[DFT (PBEsol)] ordered InAs0.75Sb0.25 [No. 160], indium-site cadmium (site 1 of 4), doped with 25% cadmium: lattice constant a = 4.299 Å, c-axis lattice parameter = 43.94 Å, average bond length at the dopant site (4 nearest neighbors) = 2.754 Å, lattice volume change on a per-atom basis = -1.696 %
[HSE06@PBE] tetragonal zirconia (100), thickness t = 3.6 Å: theoretical minimum direct band gap = 5.489 eV [experiment: ZrO2 (tetragonal, P42/nmc): smallest direct gap = 5.87 eV (film, nanostructure, 5 nm layers in Al2O3 nanolaminate, Al2O3 absorption subtracted, optical transmission and reflection)]